DFT results

## C dangling bond with three Si neighbors and an added Cl atom near the 4H-SiC(0001)/Al2O3 interface, 4H-SiC(000-1) C-face/Al2O3, interface no. 2, 1.1 Å on the semiconductor side
HSE06 results
remark: one site in one model; the passivant doesn't stay bonded at the defect; the defect moves or rebonds away from this site; its depth differs with its charge
M_tot (spin) for charge state -2: 0.00 μ_B
Cl–Al bond length, the shortest bond of the Cl atom, in charge state -2: 2.302 Å
q_IAO(Cl), charge state -2: -0.06 e

## hydroxylated α-cristobalite SiO2(101) (single silanols, 4.9 OH/nm²), N atom (in C9H17HfN2O3; bonded to 2 C and Hf; accepting an H bond from O; one of 2 alike) of the adsorbed product of the step O-Hf(C5H5)(NMe2)2* + O3 → O-Hf(NMe2)2(C5H5O3)* (earlier: HfCp(NMe2)3 binds at O-H and loses NMe2 as HNMe2), areal coverage of 0.61 per square nanometer
PBEsol ΔSCF on r2SCAN+rVV10 geometries results
remark: not checked against measurements; the product may have lower forms
nitrogen 1s core-electron binding-energy shift relative to N bonded to 2 C and Hf in gaseous HfCp(NMe2)3, averaged over 3 such atoms: 0.59 eV

## β-Ga2O3 (C2/m, monoclinic), Ca replacing Ga adjacent to Ti replacing Ga (Ca(Ga)–Ti(Ga)), charge +1, spin 1/2, on the Ga site with 6 O at a mean 2.00 Å and the Ga site with 6 O at a mean 2.00 Å, about C1 symmetry, nucleus: O with 3 Ga at 1.86 to 1.95 Å, 2.76 Å from the atom with the most spin
r2SCAN on HSE06 geometries results
¹⁷O CQ: 6.18 MHz
Voronoi atomic spin population ρ: 0.059 electrons

## the reaction RuCl2(CO)3* → RuCl2(CO)2* + CO* on Ru(0001) precovered with 11.8 Si per nm², 1.02 nm² cell
optB88-vdW//rev-vdW-DF2 results
remark: the same calculation in rev-vdW-DF2 missed its lab check on clean surfaces' barriers; the layer has a lower arrangement that the search missed; the barrier may be too high, as the path starts above the reactants' lowest state; the surface itself rearranges; the layer rearranges into a lower form than its reference
apparent activation energy relative to the gas-phase reactant: -2.39 eV
ΔΔE_TS (covered − clean, each vs. gas phase): 2.15 eV

## Mn substituted on the Sc site at the Al3Sc (L1₂) Σ3 (112)[1-10] symmetric tilt boundary, with 0.61 solute atoms per square nanometre
r²SCAN results
shortest manganese-aluminum distance: 2.64 Å
normal expansion relative to the clean grain boundary: -0.06 Å
local magnetic moment on the Mn solute: 3.13 μ_B

## wurtzite AlN (P63mc), Na on Al's site, charge -1, spin 1/2, about Cs symmetry, nucleus: Na with 4 N at 2.17 to 2.22 Å, part of the defect, 2.22 Å from the atom with the most spin
DD-PBE0 on HSE06 geometries results
CQ(²³Na): 6.26 MHz
Voronoi atomic spin population ρ: 0.028 electrons

## polar orthorhombic (Pca21) HfO2 with Ba on 3.12% of the cation sites and W on 3.12% of the cation sites, stress-free, one quasi-random Hf30BaWO64 cell
PBEsol results
remark: not checked against measurements
direction-averaged optical permittivity: 5.22

## AlF3/α-AlF3(01-12) with one AlF3 unit added, ligand transfer F* + SOCl2 → Cl* + SOFCl, which hands Cl to the added Al atom (originally bonded to 5 F), 1.92 nm² supercell
r2SCAN+rVV10 results
remark: this method missed its lab check on barriers; a lower path may exist; the barrier may be largely the molecule's release from another site
activation barrier relative to the adsorbed state: 2.70 eV
ETS − E_separated reactants: 1.19 eV
reverse reaction barrier with the products still adsorbed: 2.13 eV

## hafnon (HfSiO4), Fe replacing Si (Fe(Si))
DD-RSH-CAM results
remark: less sure for a partly filled d or f shell; a charge may not be stable; the carriers may be the host's own; this method missed its lab check
transition level ε(2-/3-) measured from the VBM: 8.65 eV
transition level ε(2-/3-) measured down from the CBM: 0.25 eV
transition level ε(3-/4-) measured from the VBM: 8.85 eV
transition level ε(3-/4-) measured down from the CBM: 0.04 eV

## zinc-blende InP (F-43m, cubic), P-on-In antisite defect adjacent to a P-on-In antisite defect (P(In)–P(In)), charge +1, spin 1/2, about C1 symmetry, nucleus: In with 4 P at 2.54 to 2.67 Å, 2.55 Å from the atom with the most spin
r2SCAN on HSE06 geometries results
remark: this charge is never the stable one
Voronoi atomic spin population ρ: 0.031 electrons

## amorphous As2Se3, one CO molecule, at one cell's lowest site, centred 2.67 Å from the nearest atom of the undisturbed glass, closest contact C to Se 3.16 Å
rev-vdW-DF2 on r2SCAN+rVV10 geometries results
remark: not checked against measurements; a learned potential made the glass
dissolution energy (referenced to the free gas, negative if favorable): -0.09 eV

## hydroxylated hexagonal La2O3(0001) with a surface OH concentration of 10.0 × 10¹⁴ cm⁻², reaction O-H* + O-La(iPrCp)2* → (O)2La(iPrCp)* + iPrCpH (later ligand exchange; following O-H* + La(iPrCp)3 → O-La(iPrCp)2* + iPrCpH; the grafted La is bonded to one O and two OH of the surface), 1.20 nm² supercell
transition-state theory on r2SCAN+rVV10 results
remark: this method missed its lab check on barriers; the products lie above the transition state
log10 of the rate constant in s⁻¹ at 100 °C: 1.6
log10 of the rate constant in s⁻¹ at 200 °C: 3.9
log10 of the rate constant in s⁻¹ at 300 °C: 5.5
log10 of the rate constant in s⁻¹ at 400 °C: 6.5

## bare anatase TiO2(101), surface Ti atom (bonded to 5 O, and to Cl of the adsorbate; 0.8 Å below the adsorbate-free surface's top heavy atom; one of 2 alike) beside intact adsorbed SiHCl3, coverage 0.86 per nm²
HSE06 ΔSCF on r2SCAN+rVV10 geometries results
remark: its lab check passed, but had no case like this; its calibration, in a metal, may not carry over; at best metastable, as a reacted form is lower; less sure for a transition metal in a compound
Ti 2p3/2 core ionization energy (relative to the vacuum level of the surface with no adsorbate, calibrated using one experimental peak): 463.53 eV

## underdense amorphous InGaZnO4 of density 5.24 g/cm³, In atom (neighbours O at 2.05, 2.07, 2.14, 2.16 and 2.20 Å; nearest metal Zn at 3.04 Å; 5.11 Å from the defect) at an O vacancy with one H 2.5 Å away (charge 0; as H on metal; the missing O was bonded to 1 Ga and 2 Zn; the metals nearest to the vacant site are Ga at 1.7 Å, Zn at 1.8 Å, Zn at 2.2 Å, Ga at 3.5 Å and Zn at 3.6 Å)
r²SCAN results
remark: not checked against measurements; a learned potential made the glass; this method's Ga and In couplings were 30 to 70% too small in two measured radicals; the isotropic part lacks core polarization; this form is never the stable one in HSE06
isotropic hyperfine parameter a for In-115: 52.0 MHz
¹¹⁵In A-tensor principal value (smallest by absolute value): 49.0 MHz
principal value of A(¹¹⁵In) with the second-largest magnitude: 49.9 MHz
¹¹⁵In HFCC (largest-magnitude principal component): 57.3 MHz

## Zn2SnO4 (P4122), with 12.5% of Sn replaced by Sb (1.5 × 10^21 cm^-3), neutral dopants arranged periodically, cell fixed to the undoped r2SCAN cell
r²SCAN results
remark: not checked against measurements
difference in Fermi level depth in the conduction band (with SOC minus without, undoped host, rigid bands, equal electron count): 0.000 eV

## bare amorphous HfO2, ligand transfer O* + SOCl2 → O-SOCl* + Cl*, which hands Cl to a top Hf atom (originally bonded to 5 O), 1.19 nm² cell
r2SCAN+rVV10 results
remark: one patch of a glass that a learned potential made; other bonds change too
zero-point contribution to the reaction energy, referenced to the separated reactants and taken to the product: 0.04 eV

## α-Al2O3 (0001) surface after substituting 2 Cl for O at 5.1 per square nanometre, starting from the bare surface, recoil ejection of AlCl2 from the surface, single trajectory, 4.294 eV kick to the whole AlCl2 group along the outward normal (2 Al-Cl surface bonds, Al 1.59 Å below the topmost atom), 1.37 nm² cell at 0 K, fragment taken as the kicked atoms with the ligands they carried, less any lost on the way
r2SCAN molecular dynamics results
remark: may be off, as the trajectory didn't conserve energy well
magnetization inside the outgoing fragment's atomic spheres at 20.04 fs: 0.00 μ_B
magnetization inside the outgoing fragment's atomic spheres at 41.04 fs: 0.00 μ_B
magnetization inside the outgoing fragment's atomic spheres at 74.04 fs: 0.00 μ_B

## bare (10-10) surface of GaN, band of the antisymmetric Ga-N stretch of N bonded to three Ga and Hf (mixed with the symmetric Hf-N stretch of N bonded to three Ga and Hf; the highest in wavenumber of 3 such; one mode per cell) at the reacting site after the step HfCl4 → HfCl3* + Cl*, 1.0 nm² surface cell
r2SCAN+rVV10 results
remark: the product may have lower forms
wave number (harmonic): 711 cm^-1

## elementary step cyclo[CH2CH2CH2CH2CH2CH2CH2CH2]* → cyclo[CH2CH2CH2CH2CH2CH2CH2CH]* + H* on the Rh(100) surface
r2SCAN+rVV10//rev-vdW-DF2 results
remark: the same calculation in rev-vdW-DF2 missed its lab check
forward activation barrier from the adsorbed reactant: 0.45 eV
apparent activation energy relative to the gas-phase reactant: -0.71 eV

## Si-C bond oxidation of the low-k SiCOH model cluster Si(OSiH3)(OH)2-CH3 by aqueous H2O2/F⁻, 3 extra explicit H2O, preassociated etchant at 1 mol/L, multistep oxidation
ωB97M-V/SMD//B3LYP-D4 results
remark: this method missed its lab check
reactant complex (RC) electronic energy relative to infinitely separated reactants: -52.8 kJ mol⁻¹
electronic energy of TS1 (Si–O bond formation and H transfer) relative to the separated reactants: 24.4 kJ mol⁻¹
adduct-intermediate electronic energy measured from the reactants at infinite separation: 6.5 kJ mol⁻¹
electronic energy of the second transition state relative to the separated reactants (C-O forms, Si-C breaks, O-O breaks and 2 H transfers): 113.8 kJ/mol
relative electronic energy of the product complex (separated reactants set to zero): -388.1 kJ mol⁻¹

## H-passivated 2×1 Si(100) surface with each dimer atom capped by a single H, one impact of a neutral 50 eV Ar atom, incident at 75° from the normal, on a line that passes 1.98 Å from H 1.4 Å above the top and 1.01 Å from H 1.4 Å above the top, slab at 0 K, at the moment of the greatest force on the projectile
r2SCAN molecular dynamics results
remark: one trajectory, not a mean
force experienced by the projectile: 5.9 eV/Å
distance from the impinging particle to its closest hydrogen neighbor: 1.68 Å
instantaneous penetration depth of the projectile from the topmost host atom (negative above it): -2.56 Å
projectile KE: 46.26 eV

## gas-phase reaction Ru(C2H5)Cp(CO)2 + SiH3NHSiH3 → Ru(N(SiH3)2)Cp(CO)2 + C2H6, second reactant: a molecular model of an imide bridge; surface modeled: silicon nitride
transition-state theory with Eckart tunneling on PW6B95-D3(BJ)//ωB97X-D3(BJ) results
remark: not checked against measurements; one step's saddle wasn't found in DFT
log₁₀ of the rate coefficient in cm³ molecule⁻¹ s⁻¹ at 100 °C in the high-pressure limit: -42.3
log₁₀ of the rate coefficient in cm³ molecule⁻¹ s⁻¹ at 200 °C in the high-pressure limit: -36.7
log₁₀ of the rate coefficient in cm³ molecule⁻¹ s⁻¹ at 300 °C in the high-pressure limit: -33.0
log₁₀ of the rate coefficient in cm³ molecule⁻¹ s⁻¹ at 400 °C in the high-pressure limit: -30.4

## the aqueous cleavage of the In-P bond of In(OH)2(H2O)-PH2 (a cluster model of InP) by acid hydrolysis with H3O⁺, no further explicit waters, etchant at 1 mol/L, hydrolysis
PBE0-D3(BJ)/SMD//B3LYP-D4 results
remark: this method missed its lab check; includes the metal's uptake of water; the metal may hold too few waters; with so few waters the separated reactants lie too high, so the etchant seems too reactive
ΔG(separated reactants → reactant complex) at 25 °C: -94.6 kJ mol⁻¹
Gibbs free energy of TS1 relative to the separated reactants (2 H transfers) at 25 °C: 2.3 kJ mol⁻¹
G_INT − ΣG(isolated reactants) at 25 °C for the intact-bond intermediate with nothing new on the metal apart from water: -51.3 kJ mol⁻¹
ΔG of the product complex vs. separated reactants (25 °C): -21.4 kJ mol⁻¹

## pristine (010) facet of Pnma NiSi (smallest lattice constant b), W atom (bonded to 5 Cl, and to 2 Si and 2 Ni of the surface) of intact adsorbed WCl5, areal coverage of 0.89 per square nanometer
r2SCAN on r2SCAN+rVV10 geometries results
remark: the thin slab distorts; the surface is metastable, as it has a lower form; at best metastable, as a reacted form is lower
Bader effective charge of tungsten in the ground state: 1.43 e
net Bader charge of the core-ionized tungsten atom, core-hole charge included: 0.96 e
ground-state local spin moment of W: 1.38 μ_B
local spin moment ms(W) with the core hole present: 0.69 μ_B
adsorbate's uptake of Bader electrons in response to core ionisation (overstates the charge transfer): 1.26